DFT results

1. amorphous SiO2 surface with an OH density of 4.1 nm⁻², etch step (*O)2SiF2 + HF(g) + H2O(g) → (*O)SiF3 + *OH + H2O(g) (HF breaking the Si-O back bond, with H2O as the proton's relay; once the site has reacted with 1 HF), at a site where one Si atom starts bonded to F at 1.57, F at 1.57, O at 1.61, O at 1.61 Å, 1.45 nm² cell: r2SCAN+rVV10 (remark: one patch of a glass that a learned potential made; one site of one small amorphous model; the surface is metastable, as it has a lower form) length of the Si–F bond formed in the reaction, in the product geometry 1.58 Å, length of the O–H bond formed in the reaction, in the product geometry 0.96 Å
2. β-Si3N4(0001) with Cl and NH coverages of 6.0 and 6.0 nm⁻², etch step (*N)2(*NH)SiCl + HF(g) + NH3(g) → (*N)2(*NH)SiF + HCl(g) + NH3(g) (HF replacing Cl, with NH3 as the proton's relay), 1.50 nm² cell: r2SCAN+rVV10 r(Si–F) (newly formed bond, product) 1.60 Å
3. Si(111) capped by a monolayer of H, one on each topmost Si, etch step (*Si)SiF3 + F2(g) → *SiF + SiF4(g) (F2 breaking the last Si-Si back bond), 1.15 nm² cell: r2SCAN+rVV10 length of the Si–F bond formed in the reaction, in the product geometry 1.62 Å